Relaxed structures from a DFT study of interstitial H near the interface of amorphous ZrO2 on amorphous Al2O3

They can include metastable forms and reference structures, such as a clean host or a free molecule. Learned potentials proposed many of the starting structures, and made any amorphous part.

A periodic cell (Al52HO158Zr40, charge -1), relaxed in r2SCAN:
251
Lattice="11 0 0 0 11 0 0 0 23.5601" pbc="T T T"
O 0.703 4.502 0.123
Al 3.283 7.129 0.066
Zr 0.026 6.555 0.159
Zr 4.63 2.27 0.426
Zr 1.127 9.461 0.398
O 9.608 3.083 0.512
O 3.732 5.402 0.528
O 7.097 7.241 0.534
O 2.32 0.151 0.561
Zr 8.128 1.77 0.827
Zr 4.517 9.972 1.011
O 10.125 8.285 1.069
Zr 8.06 8.914 1.086
O 1.692 7.531 1.241
O 4.407 7.778 1.367
O 8.636 10.918 1.379
O 7.447 4.973 1.612
O 0.855 1.924 1.659
O 6.335 9.824 1.774
Zr 5.351 5.809 1.877
O 4.348 1.096 1.986
O 5.024 3.679 1.984
Zr 10.998 3.787 2.145
O 10.233 5.852 2.111
O 0.835 9.752 2.422
O 6.967 1.594 2.574
O 3.378 9.888 2.652
Zr 2.136 0.604 2.765
O 1.633 4.293 3.021
Zr 10.653 8 3.089
O 8.508 8.915 3.129
Zr 2.952 7.962 3.221
O 3.908 6.18 3.317
Zr 8.291 5.314 3.429
O 6.633 6.66 3.422
Zr 7.415 10.767 3.507
Zr 5.215 2.415 3.593
O 9.509 3.584 3.576
O 1.272 6.994 3.906
O 9.12 0.707 4.147
O 3.346 1.61 4.125
O 6.956 3.882 4.245
O 9.409 6.923 4.404
O 1.032 0.728 4.458
O 6.066 9.51 4.477
O 4.4 3.985 4.625
Zr 2.63 5.015 4.56
Zr 7.488 7.931 4.898
Zr 8.397 2.458 5.023
O 10.923 8.924 4.979
O 6.549 1.362 5.099
O 3.363 8.554 5.069
Zr 10.443 10.823 5.517
O 1.825 3.418 5.639
O 8.476 9.697 5.627
O 7.596 5.928 5.704
Zr 5.793 4.862 5.942
Zr 2.372 1.426 5.98
Zr 10.938 7.154 6.142
O 10.069 1.871 6.245
O 1.681 5.934 6.206
O 4.331 6.208 6.235
Zr 4.765 9.394 6.178
O 4.176 0.382 6.29
O 10.296 5.179 6.361
O 6.562 8.285 6.685
O 7.888 3.38 6.759
O 1.322 10.88 6.784
O 4.933 3.226 7.025
Zr 0.909 4.189 7.33
Zr 5.776 1.404 7.415
Zr 8.533 5.189 7.524
O 1.172 8.1 7.472
O 9.404 7.362 7.648
Zr 7.846 9.691 7.584
O 9.955 10.439 7.581
O 7.798 0.798 7.657
H 3.221 4.74 7.729
Zr 2.954 6.786 7.7
O 1.647 2.329 7.917
O 6.401 5.242 7.941
O 5.845 10.34 7.929
O 3.8 8.706 7.992
Zr 9.566 1.647 8.226
O 10.098 3.716 8.441
Zr 0.779 9.856 8.447
O 1.328 5.667 8.704
O 3.991 1.02 8.885
Zr 4.928 4.231 8.914
O 6.109 2.471 9.159
O 0.028 0.784 9.516
O 8.632 5.584 9.544
O 4.077 6.109 9.49
O 8.412 9.294 9.508
Zr 4.342 10.051 9.543
Zr 2.247 1.753 9.801
O 2.21 10.429 9.837
O 3.13 3.655 9.916
Zr 9.502 7.456 9.917
O 8.905 2.187 10.111
O 0.076 8.741 10.067
O 5.785 8.513 10.198
O 2.305 7.456 10.462
O 5.889 0.006 10.636
Zr 9.595 4.051 10.617
Zr 2.046 5.376 10.571
O 0.746 3.738 10.679
O 5.576 4.087 11.015
Zr 5.604 1.95 11.059
O 10.653 6.103 11.14
Zr 4.457 7.307 11.151
Zr 7.289 9.628 11.188
Zr 10.185 0.845 11.446
O 3.71 1.555 11.461
O 3.717 9.199 11.504
O 8.457 7.85 11.6
Zr 1.589 9.002 11.61
O 1.282 1.445 11.776
O 8.239 0.341 11.949
O 8.235 4.485 12.15
Al 6.501 4.844 12.25
O 6.166 6.582 12.233
O 10.143 2.705 12.291
O 3.249 5.911 12.264
O 10.932 10.123 12.324
Al 0.851 3.172 12.387
Al 2.736 1.233 12.925
O 6.467 2.123 12.905
Al 10.772 6.312 12.907
Al 7.555 7.362 13.123
O 1.131 7.484 13.09
O 0.665 4.792 13.227
O 6.97 9.114 13.176
O 2.106 10.483 13.42
Al 8.116 1.362 13.506
O 2.21 2.909 13.55
O 9.099 6.339 13.712
Al 2.734 6.614 13.835
O 4.233 0.668 13.856
O 9.796 0.743 13.905
O 6.598 4.634 14.028
Al 8.384 4.571 14.121
Al 0.304 10.69 14.074
O 3.565 8.205 14.15
Al 5.624 1.563 14.383
Al 3.582 10.03 14.436
O 8.632 2.844 14.468
O 7.021 0.493 14.712
O 4.374 5.888 14.707
Al 1.523 4.082 14.847
Al 6.858 9.723 14.838
O 6.772 7.325 14.918
O 0.849 1.205 15.089
Al 10.207 2.128 15.103
Al 4.917 7.552 15.2
Al 5.404 4.636 15.307
O 1.939 5.824 15.267
O 10.813 9.647 15.414
O 10.83 3.828 15.503
O 5.191 9.515 15.45
O 5.223 2.839 15.558
O 8.224 9.19 15.829
O 8.414 5.212 15.968
O 3.042 10.776 15.965
Al 8.196 7.314 16.082
Al 2.184 1.326 16.23
O 2.39 3.187 16.175
O 9.971 7.081 16.391
O 9.638 1.23 16.524
Al 9.324 10.427 16.541
Al 10.227 5.183 16.608
Al 0.046 8.455 16.693
O 4.319 7.398 16.868
Al 2.238 6.241 17.001
O 5.846 4.896 17.067
Al 4.347 10.298 17.172
Al 5.488 2.419 17.324
O 1.616 7.913 17.34
O 5.262 0.751 17.437
O 7.232 2.847 17.545
Al 7.633 4.653 17.504
O 0.697 5.495 17.546
O 7.354 7.172 17.677
Al 8.498 1.657 17.76
O 10.334 9.693 17.826
O 8.011 10.978 17.81
O 2.46 1.537 17.94
Al 2.516 3.379 17.968
Al 5.615 7.639 18.01
O 9.559 4.356 18.102
O 3.177 5.179 18.08
O 5.547 9.363 18.214
O 2.976 10.064 18.395
O 4.386 3.166 18.589
Al 4.891 4.986 18.636
Al 2.132 8.65 18.872
Al 6.907 10.226 18.912
O 1.14 3.536 19.139
Al 0.126 5.044 19.221
O 7.599 5.114 19.246
O 9.121 2.051 19.331
Al 2.674 0.496 19.445
O 5.306 6.589 19.363
Al 10.681 10.367 19.431
Al 8.003 6.949 19.453
O 9.736 6.832 19.646
O 0.845 0.62 19.747
O 7.671 8.835 19.711
Al 8.793 3.833 19.773
O 0.676 8.974 19.838
O 1.122 6.232 20.154
O 3.047 7.913 20.154
O 6.69 0.419 20.275
Al 0.977 2.294 20.39
O 5.33 4.435 20.45
O 2.731 1.992 20.472
Al 3.961 3.208 20.572
Al 0.001 7.538 20.596
O 9.438 10.777 20.584
Al 8.251 1.273 20.723
O 10.231 4.242 20.737
O 3.744 10.63 20.754
Al 2.688 6.303 20.993
O 7.815 3.039 21.051
Al 5.707 6.077 21.181
O 7.259 6.944 21.176
O 2.965 4.519 21.33
Al 5.264 0.29 21.443
Al 7.239 8.68 21.42
Al 3.953 8.873 21.377
O 5.053 2.223 21.583
O 5.652 9.356 21.71
Al 6.363 3.461 21.849
O 4.312 6.948 21.929
O 0.416 2.398 22.091
O 0.03 8.049 22.295
Al 9.504 10.618 22.343
O 8.44 1.004 22.487
Al 10.318 3.848 22.548
O 6.362 5.07 22.604
O 1.936 6.345 22.639
O 8.39 9.273 22.605
O 9.389 5.492 22.948
O 3.091 8.923 23.02
Al 2.47 4.543 23.104
O 0.051 10.942 23.076
O 5.114 0.367 23.22
O 2.741 2.772 23.425
Al 1.254 1.522 23.486
O 6.58 2.7 23.499
Al 7.73 5.693 23.542

A periodic cell (Al52HO158Zr40, charge -1), relaxed in r2SCAN:
251
Lattice="11 0 0 0 11 0 0 0 23.5601" pbc="T T T"
O 0.716 4.507 0.12
Al 3.283 7.142 0.086
Zr 0.03 6.561 0.158
Zr 4.636 2.257 0.425
Zr 1.127 9.47 0.389
O 9.613 3.093 0.512
O 3.734 5.414 0.546
O 7.103 7.263 0.511
O 2.323 0.153 0.568
Zr 8.134 1.783 0.844
O 10.122 8.294 1.066
Zr 8.055 8.932 1.099
Zr 4.511 9.985 1.053
O 1.699 7.562 1.233
O 4.403 7.773 1.411
O 8.644 10.928 1.369
O 7.439 4.984 1.57
O 0.868 1.946 1.653
O 6.334 9.838 1.78
Zr 5.364 5.796 1.888
O 4.34 1.08 1.99
O 5.012 3.674 1.997
O 10.251 5.848 2.067
Zr 0.019 3.813 2.151
O 0.791 9.816 2.401
O 6.958 1.613 2.587
O 3.358 9.881 2.715
Zr 2.105 0.607 2.759
O 1.627 4.318 3.087
Zr 10.682 8.046 3.078
O 8.511 8.942 3.147
Zr 3.014 7.936 3.258
Zr 8.295 5.343 3.373
O 3.957 6.138 3.378
O 6.666 6.672 3.416
O 9.505 3.616 3.546
Zr 5.194 2.393 3.59
Zr 7.437 10.789 3.553
O 1.302 7.075 3.841
O 9.155 0.856 4.073
O 3.307 1.608 4.115
O 6.96 3.938 4.23
O 9.42 6.879 4.325
O 5.994 9.532 4.434
O 1 0.758 4.465
Zr 2.654 5.023 4.629
O 4.416 3.921 4.694
Zr 7.527 7.965 4.92
Zr 8.38 2.532 5.003
O 10.79 8.96 4.978
O 6.52 1.429 5.121
O 3.402 8.373 5.189
O 8.249 10.074 5.499
Zr 10.387 10.88 5.468
O 1.831 3.41 5.669
O 7.53 5.984 5.794
Zr 2.352 1.422 5.986
Zr 5.823 4.78 5.989
O 1.489 5.93 6.135
Zr 4.772 9.47 6.12
O 10.092 5.059 6.234
Zr 10.677 7.123 6.153
O 4.167 0.452 6.273
O 10.006 1.956 6.288
O 4.095 5.903 6.418
H 8.848 8.126 6.386
O 7.622 3.393 6.743
O 6.479 8.355 6.655
O 1.287 10.891 6.784
O 4.829 3.273 7.2
Zr 0.69 4.144 7.186
Zr 5.784 1.462 7.424
O 1.056 8.109 7.405
Zr 7.807 9.738 7.512
O 9.908 10.415 7.524
Zr 8.451 5.139 7.636
Zr 2.812 6.927 7.615
O 7.79 0.83 7.757
O 1.503 2.334 7.934
O 5.809 10.392 7.907
O 6.384 5.309 7.992
O 9.669 6.906 7.964
O 3.735 8.748 7.969
Zr 9.572 1.606 8.279
Zr 0.731 9.85 8.432
O 9.976 3.731 8.462
O 1.552 5.445 8.525
O 3.962 1.022 8.867
Zr 5.061 4.227 9.046
O 6.159 2.441 9.233
O 4.067 6.072 9.437
O 8.354 9.173 9.427
O 10.969 0.69 9.538
Zr 4.304 10.059 9.518
O 8.461 5.491 9.707
Zr 2.241 1.773 9.77
O 3.191 3.641 9.796
O 2.182 10.423 9.812
Zr 9.482 7.376 9.976
O 0.036 8.718 10.062
O 8.931 2.154 10.161
O 5.768 8.501 10.164
O 2.253 7.412 10.315
Zr 2.102 5.341 10.481
O 0.798 3.717 10.66
Zr 9.572 4.034 10.669
O 5.849 10.964 10.653
Zr 5.635 1.891 11.122
O 5.581 4.05 11.095
O 10.649 6.044 11.137
Zr 4.463 7.278 11.084
Zr 7.288 9.594 11.155
Zr 10.18 0.834 11.486
O 3.717 1.586 11.454
O 3.666 9.133 11.454
Zr 1.553 8.959 11.566
O 8.449 7.865 11.653
O 1.293 1.433 11.754
O 8.215 0.317 11.951
O 8.24 4.437 12.217
O 3.237 5.913 12.21
O 6.162 6.567 12.221
O 10.178 2.705 12.319
Al 6.516 4.837 12.299
O 10.938 10.098 12.325
Al 0.884 3.167 12.377
Al 2.743 1.216 12.91
Al 10.776 6.279 12.913
O 6.475 2.106 12.958
O 1.131 7.46 13.046
Al 7.53 7.366 13.139
O 0.681 4.774 13.237
O 6.91 9.113 13.159
O 2.109 10.474 13.41
Al 8.106 1.329 13.536
O 2.224 2.889 13.551
O 9.105 6.322 13.72
O 4.246 0.641 13.836
Al 2.739 6.594 13.809
O 9.8 0.723 13.893
O 6.606 4.634 14.068
O 3.552 8.191 14.147
Al 0.318 10.669 14.077
Al 8.394 4.548 14.154
Al 5.618 1.532 14.423
Al 3.574 10.014 14.432
O 8.63 2.814 14.493
O 7.02 0.464 14.741
O 4.372 5.873 14.681
Al 1.521 4.073 14.846
Al 6.844 9.693 14.835
O 6.768 7.328 14.916
O 0.847 1.193 15.089
Al 10.212 2.114 15.104
Al 4.903 7.541 15.194
Al 5.389 4.623 15.32
O 1.943 5.821 15.258
O 10.82 9.631 15.415
O 10.826 3.821 15.504
O 5.177 9.495 15.456
O 5.209 2.828 15.569
O 8.227 9.174 15.817
O 8.419 5.207 15.979
O 3.043 10.774 15.958
Al 8.202 7.303 16.083
Al 2.182 1.321 16.231
O 2.385 3.18 16.175
O 9.975 7.073 16.398
O 9.637 1.212 16.521
Al 9.317 10.412 16.544
Al 10.233 5.176 16.616
Al 0.049 8.447 16.702
O 4.318 7.372 16.864
Al 2.246 6.237 16.996
O 5.845 4.888 17.072
Al 4.346 10.291 17.168
Al 5.487 2.412 17.334
O 1.622 7.908 17.343
O 5.263 0.743 17.415
O 7.233 2.839 17.545
Al 7.633 4.646 17.509
O 0.704 5.491 17.546
O 7.355 7.167 17.676
Al 8.497 1.645 17.759
O 10.33 9.685 17.829
O 8.007 10.965 17.809
O 2.46 1.531 17.94
Al 2.518 3.373 17.969
Al 5.615 7.63 18.006
O 9.565 4.351 18.107
O 3.181 5.17 18.074
O 5.548 9.354 18.211
O 2.978 10.061 18.392
O 4.386 3.156 18.591
Al 4.889 4.979 18.642
Al 2.136 8.647 18.876
Al 6.908 10.213 18.919
O 1.145 3.534 19.139
Al 0.132 5.043 19.226
O 7.603 5.112 19.247
O 9.12 2.044 19.328
Al 2.673 0.492 19.449
O 5.307 6.585 19.363
Al 10.677 10.365 19.436
Al 8.008 6.945 19.455
O 9.742 6.828 19.648
O 0.844 0.618 19.747
O 7.678 8.826 19.715
Al 8.798 3.827 19.773
O 0.678 8.973 19.835
O 1.127 6.231 20.161
O 3.051 7.915 20.161
O 6.689 0.418 20.271
Al 0.976 2.294 20.391
O 5.329 4.43 20.445
O 2.731 1.989 20.473
Al 3.96 3.204 20.58
Al 0.006 7.539 20.6
O 9.437 10.778 20.591
Al 8.249 1.272 20.726
O 10.236 4.234 20.735
O 3.743 10.628 20.755
O 7.812 3.038 21.044
Al 2.694 6.308 21.003
Al 5.706 6.074 21.178
O 7.266 6.937 21.181
O 2.971 4.522 21.336
Al 5.266 0.28 21.447
Al 7.249 8.674 21.429
Al 3.961 8.871 21.386
O 5.054 2.218 21.59
O 5.662 9.358 21.692
Al 6.365 3.456 21.853
O 4.319 6.951 21.934
O 0.425 2.406 22.092
O 0.04 8.063 22.294
Al 9.501 10.63 22.355
O 8.438 1.018 22.492
Al 10.324 3.852 22.552
O 6.358 5.067 22.595
O 1.946 6.352 22.646
O 8.392 9.282 22.613
O 9.396 5.503 22.928
O 3.117 8.931 23.035
Al 2.481 4.55 23.109
O 0.058 10.957 23.068
O 5.103 0.352 23.225
O 2.754 2.777 23.424
Al 1.259 1.529 23.483
O 6.578 2.698 23.503
Al 7.73 5.72 23.505

A periodic cell (Al52HO158Zr40, net moment 1 μB), relaxed in r2SCAN:
251
Lattice="11 0 0 0 11 0 0 0 23.5601" pbc="T T T"
O 0.693 4.497 0.121
Al 3.272 7.117 0.068
Zr 0 6.54 0.155
Zr 4.612 2.264 0.425
Zr 1.083 9.443 0.362
O 9.608 3.085 0.502
O 3.707 5.391 0.538
O 7.059 7.239 0.523
O 2.284 0.121 0.553
Zr 8.121 1.791 0.815
O 10.065 8.267 1.048
Zr 4.443 9.98 1.029
Zr 8.005 8.91 1.109
O 1.64 7.529 1.272
O 4.344 7.755 1.408
O 8.53 10.927 1.44
O 0.829 1.916 1.645
O 7.439 4.955 1.57
O 6.25 9.781 1.8
Zr 5.335 5.75 1.871
O 4.279 1.058 1.951
O 4.981 3.667 1.998
Zr 0.008 3.78 2.144
O 10.208 5.827 2.097
O 0.742 9.782 2.379
O 7.007 1.717 2.593
Zr 2.059 0.57 2.747
O 3.309 9.848 2.709
O 1.635 4.292 3.047
Zr 10.614 8.034 3.05
O 8.458 8.888 3.149
Zr 2.929 7.904 3.215
Zr 8.301 5.294 3.36
O 3.927 6.141 3.374
O 6.646 6.643 3.386
Zr 7.257 10.844 3.446
Zr 5.193 2.303 3.58
O 9.506 3.549 3.559
O 1.221 7.025 3.913
O 3.258 1.56 4.101
O 6.973 3.915 4.237
O 8.986 0.64 4.32
O 9.408 6.906 4.39
O 0.933 0.722 4.453
Zr 2.679 4.961 4.583
O 4.404 3.882 4.72
O 6.101 9.488 4.652
Zr 7.492 7.886 4.86
Zr 8.376 2.477 5.049
O 10.922 8.945 4.952
O 3.369 8.424 5.14
O 6.497 1.47 5.238
Zr 10.405 10.789 5.536
O 1.781 3.391 5.633
O 7.538 5.986 5.742
O 8.527 9.454 5.804
Zr 2.297 1.413 5.939
Zr 5.849 4.716 5.962
Zr 10.929 7.127 6.051
Zr 4.668 9.504 6.135
O 1.632 5.908 6.164
O 4.118 0.453 6.307
O 10.071 1.978 6.297
O 10.213 5.153 6.292
O 4.213 5.956 6.449
O 7.705 3.471 6.742
O 6.444 8.149 6.814
O 1.311 10.844 6.773
O 4.89 3.298 7.219
Zr 0.761 4.129 7.223
H 6.272 7.349 7.348
Zr 5.798 1.454 7.426
O 1.12 8.089 7.443
Zr 8.53 5.232 7.567
Zr 7.866 9.759 7.649
O 9.96 10.481 7.623
O 7.837 0.833 7.684
Zr 2.897 6.9 7.665
O 9.442 7.253 7.715
O 1.593 2.324 7.926
O 5.854 10.375 7.867
O 6.44 5.412 7.973
O 3.78 8.757 7.968
Zr 9.632 1.629 8.276
O 10.044 3.752 8.456
Zr 0.798 9.867 8.469
O 1.573 5.468 8.555
O 4.064 1.038 8.919
Zr 5.147 4.266 9.038
O 6.242 2.469 9.214
O 4.123 6.097 9.434
O 0.067 0.748 9.549
O 8.443 9.273 9.517
Zr 4.364 10.071 9.541
O 8.599 5.567 9.612
Zr 2.292 1.794 9.795
O 3.268 3.666 9.774
O 2.251 10.445 9.817
Zr 9.523 7.427 9.925
O 8.983 2.169 10.148
O 5.827 8.508 10.144
O 0.103 8.719 10.063
O 2.327 7.429 10.338
Zr 2.164 5.344 10.504
Zr 9.636 4.056 10.648
O 0.876 3.707 10.652
O 5.907 10.974 10.659
Zr 5.658 1.914 11.09
O 5.63 4.072 11.078
O 10.699 6.06 11.105
Zr 4.513 7.301 11.103
Zr 7.33 9.618 11.217
Zr 10.229 0.855 11.485
O 3.747 1.612 11.469
O 3.734 9.16 11.465
O 8.502 7.852 11.619
Zr 1.606 8.966 11.6
O 1.333 1.436 11.775
O 8.259 0.334 11.95
O 8.279 4.461 12.166
O 3.298 5.911 12.21
O 6.213 6.582 12.217
O 10.223 2.737 12.295
Al 6.557 4.849 12.292
O 10.975 10.104 12.314
Al 0.933 3.176 12.382
Al 2.779 1.221 12.928
O 6.498 2.104 12.931
Al 10.82 6.284 12.885
O 1.177 7.464 13.037
Al 7.599 7.353 13.138
O 0.739 4.791 13.216
O 6.995 9.105 13.182
O 2.142 10.464 13.41
Al 8.137 1.341 13.526
O 2.263 2.896 13.563
O 9.153 6.315 13.699
O 4.277 0.634 13.837
Al 2.791 6.581 13.814
O 9.843 0.744 13.868
O 6.649 4.632 14.052
Al 8.437 4.556 14.149
O 3.596 8.185 14.127
Al 0.345 10.674 14.075
Al 5.647 1.536 14.407
Al 3.61 10.008 14.436
O 8.664 2.822 14.469
O 7.053 0.47 14.727
O 4.413 5.87 14.667
Al 1.556 4.077 14.853
O 6.807 7.314 14.913
Al 6.877 9.702 14.853
O 0.875 1.192 15.089
Al 10.241 2.119 15.1
Al 4.942 7.536 15.19
Al 5.429 4.621 15.309
O 1.982 5.821 15.259
O 5.208 9.488 15.446
O 10.833 9.633 15.404
O 10.85 3.83 15.485
O 5.239 2.829 15.553
O 8.245 9.176 15.837
O 8.442 5.204 15.972
O 3.065 10.768 15.956
Al 8.217 7.308 16.101
Al 2.205 1.317 16.235
O 2.408 3.176 16.18
O 9.991 7.074 16.392
O 9.646 1.215 16.509
Al 10.252 5.18 16.61
Al 9.336 10.414 16.551
Al 0.069 8.447 16.69
O 4.334 7.363 16.853
Al 2.272 6.239 17
O 5.862 4.884 17.066
Al 4.355 10.297 17.178
Al 5.503 2.414 17.324
O 1.637 7.909 17.338
O 5.285 0.743 17.404
O 7.251 2.84 17.534
Al 7.651 4.646 17.505
O 0.723 5.49 17.539
O 7.361 7.159 17.68
Al 8.511 1.645 17.756
O 10.355 9.682 17.822
O 8.029 10.963 17.82
O 2.473 1.526 17.943
Al 2.531 3.37 17.972
Al 5.62 7.628 18.008
O 9.578 4.359 18.105
O 3.194 5.168 18.086
O 5.554 9.353 18.205
O 2.984 10.059 18.396
O 4.4 3.151 18.587
Al 4.906 4.973 18.641
Al 2.137 8.646 18.875
Al 6.913 10.211 18.919
O 1.148 3.528 19.132
Al 0.138 5.034 19.215
O 7.603 5.101 19.247
O 9.121 2.046 19.331
O 5.317 6.582 19.366
Al 10.682 10.358 19.43
Al 2.67 0.489 19.453
Al 7.997 6.937 19.466
O 0.841 0.615 19.744
O 9.729 6.837 19.655
O 7.654 8.813 19.725
Al 8.799 3.826 19.776
O 0.683 8.97 19.843
O 1.117 6.227 20.157
O 3.05 7.901 20.155
O 6.681 0.412 20.274
Al 0.971 2.29 20.384
O 5.326 4.425 20.448
O 2.725 1.987 20.473
Al 3.956 3.2 20.577
Al 0 7.536 20.597
O 9.425 10.761 20.571
Al 8.242 1.268 20.72
O 10.239 4.236 20.733
O 3.729 10.621 20.764
Al 2.68 6.296 20.998
O 7.817 3.036 21.057
Al 5.692 6.068 21.185
O 7.257 6.922 21.199
O 2.96 4.514 21.335
Al 7.224 8.661 21.435
Al 3.942 8.865 21.383
Al 5.257 0.275 21.451
O 5.044 2.212 21.59
O 5.64 9.345 21.705
Al 6.355 3.45 21.848
O 4.3 6.939 21.94
O 0.406 2.389 22.083
O 0.033 8.059 22.3
Al 9.48 10.599 22.325
O 8.431 0.992 22.486
Al 10.311 3.839 22.539
O 6.329 5.056 22.608
O 1.921 6.342 22.647
O 8.364 9.27 22.624
O 9.375 5.492 22.93
O 3.073 8.908 23.03
Al 2.454 4.531 23.102
O 0.013 10.941 23.076
O 5.097 0.348 23.228
O 2.72 2.758 23.422
Al 1.236 1.511 23.473
O 6.567 2.691 23.499
Al 7.707 5.709 23.504
